Simulation summary

Ta5Nb4Pt, (110) film, about 9 Å thick ({110} on the underlying cubic axes), with Zr for the outermost Nb | HSE | calculated bandgap energy 0.00 eV
CuV₂F₁₂, 2D form | r²SCAN | largest on-site spin moment 0.795 Bohr magnetons
SrAl₁₂ in C2/m | GGA-PBEsol | near-Fermi-level density of states (DOS, window half-width ≈ 0.4 eV) 0.423 states/eV per atom
CrBO4 in I-4 | SevenNet-l3i5 (machine-learned potential) | c44 3.39 GPa | ν (Hill average) 0.318 | longitudinal sound velocity vl (polycrystalline) 4.031 km s⁻¹ | transverse sound velocity vt of the polycrystalline aggregate 2.084 km s⁻¹ | elastic Debye temperature θD 293.6 K
PdPbF₆(112̄0) surface in R3̄m, thickness t = 3.7 Å | HSE | E_surf 0.14 J m-2
Ca₃MnGa₃Ge₂, (101̄0) thin film, roughly 12 angstroms thick, using the ordered phase's crystallographic axes, outermost calcium atoms replaced by yttrium | HSE | calculated bandgap energy 0.00 eV
RhCu₅ in Cmmm | GGA-PBEsol (remark: without LO-TO splitting) | highest phonon wavenumber at q = 0 (without LO–TO splitting) 262 cm⁻¹
Y7AuO12 in C2/c, far pair | HSE | shortest Au–Au distance 5.274 angstrom
NaIrPb2O6 in R3, neutral Na vacancy, 40-atom cell | LDA | near-Fermi-level density of states (DOS, window half-width ≈ 0.4 eV) 0.408 states/eV per atom
LiTi₃O₆ in R3 | r²SCAN | near-Fermi-level density of states (DOS, window half-width ≈ 0.4 eV) 0.364 states/eV per atom | spin polarisation in the vicinity of the Fermi level 46.00 % | largest on-site spin moment 0.337 Bohr magnetons
MgZnGe₃O₈ in Cm | HSE (remark: doubtful: it includes the strain energy of another functional's geometry) | ΔEf -1.85 eV/atom
Hf₂TiNi(1 1 0) surface in P4/mmm, thickness t = 11.0 Å | HSE (remark: doubtful: it includes the strain energy of another functional's geometry) | E_surf 1.71 J m-2
ordered Hf₀.₂₅Zr₀.₇₅Bi in Pmmn, neutral Zr antisite on the Hf site (Zr_Hf), 32 atoms per supercell | r2SCAN+SOC | near-Fermi-level density of states (DOS, window half-width ≈ 0.4 eV) 0.569 states/eV per atom
BaZn3Ga in I4mm, (100) surface, 6.7 Å film | BEEF-vdW (remark: doubtful: it includes the strain energy of another functional's geometry) | E_surf 0.70 J m-2
Y2ZrN3 in P-3m1, (10-10) surface, 11.6 Å film | LDA | near-Fermi-level density of states (DOS, window half-width ≈ 0.2 eV) 0.278 states/eV per atom
SnZnSSe in P3m1, 2D form, number of layers: 3 | TASK | calculated bandgap energy 1.63 eV
YNbIr₂Sb₂ in Pmn2₁ | sX-LDA | effective mass of electrons 0.74 m_e
strontium zinc oxide in Cmcm | MS1 | effective mass of electrons 0.32 m_e
ordered Ge₀.₃₁₂₅Si₀.₆₈₇₅ in P3m1, neutral Ge vacancy defect (Vac_Ge) (site 2 of 5), 64-atom cell, Si-rich growth conditions | HSE (remark: doubtful: it includes the strain energy of another functional's geometry) | E_form 3.08 eV
Hf₃Fe₈Sn in Cm, Mn replacing Fe (Mn_Fe) (site 2 of 4), 1 out of 24 | GAM | near-Fermi-level density of states (DOS, window half-width ≈ 0.4 eV) 0.643 states/eV per atom | spin polarisation in the vicinity of the Fermi level -18.87 % | net spin magnetisation per cell 47.46 Bohr magnetons | largest on-site spin moment 2.352 Bohr magnetons
Zn3CdHg2O6 in Cm | HSE | cell volume per atom 13.0 Å^3/atom
ordered Rb₀.₅K₀.₅Au in Amm2 | r²SCAN | cell length a 4.820 angstrom | b 4.687 angstrom | c-axis lattice parameter 12.14 angstrom | D_calc 6.278 g/cm^3 | average nearest-neighbour interatomic distance 3.169 angstrom | shortest interatomic distance 2.899 angstrom
Y3PtAl3Ge2 in P-62m | GGA-PBEsol | near-Fermi-level density of states (DOS, window half-width ≈ 0.4 eV) 0.396 states/eV per atom
ScAlN2, (001) film, about 8 Å thick ({100} on the underlying cubic axes), with In for the outermost Sc | HSE12 | calculated bandgap energy 1.87 eV
Zr₄AsSeS₄ in Cm | r²SCAN | mean interatomic distance between selenium and its 3 nearest neighbouring atoms 2.689 angstrom | mean interatomic distance between sulfur and its 3 nearest neighbouring atoms 2.591 angstrom
W₃Ru₃Pt₂ in Pmmm, neutral Pt antisite on the W site (Pt_W) (next to 4 Pt, 4 Ru and 4 W), 32-atom cell, chemical potentials of the pure elements | GGA-PBEsol | E_form -0.14 eV
BaY₃Ru(0 0 1) surface in Pmma, thickness t = 13.3 Å | r²SCAN | near-Fermi-level density of states (DOS, window half-width ≈ 0.2 eV) 1.040 states/eV per atom
Y₃MnAl₃Ge₂(101̄0) surface in P6̄2m, thickness t = 6.0 Å | r²SCAN (remark: not the ground state) | calculated bandgap energy 0.00 eV
Ti₃MoPt in Cmcm | LDA | near-Fermi-level density of states (DOS, window half-width ≈ 0.2 eV) 0.728 states/eV per atom
ordered Cd₀.₅Zn₀.₅S(1 0 0) surface in Pna2₁, thickness t = 10.2 Å | GGA-PBEsol | E_surf 0.43 J m-2
barium tungstate(0 0 1) surface in P2₁/m, thickness t = 14.6 Å | GGA-PBEsol | E_surf 0.31 J m-2
CaBi in P4/mmm, (110) surface, 7.9 Å film | BEEF-vdW (remark: doubtful) | near-Fermi-level density of states (DOS, window half-width ≈ 0.2 eV) 0.910 states/eV per atom